OH-terminated m-ZrO$_2$(001) (7.5 bridging OH nm⁻²), N atom (in C8H24N4Ta; bonded to 2 C and Ta, and to Zr of the surface; one of 2 alike) of the adsorbed product of the step O-H* + Ta(NMe2)5 → O-Ta(NMe2)4* + HNMe2, θ = 0.93 nm⁻² | r2SCAN+rVV10 (remark: the product may have lower forms) | smallest bond length d(N–C): 1.46 Å | max. N-C bond distance: 1.47 Å | bond length d(N-Ta): 2.15 Å | N–Zr bond length to the surface: 2.66 Å | perpendicular height above the outermost heavy atom of the adsorbate-free substrate: 1.1 Å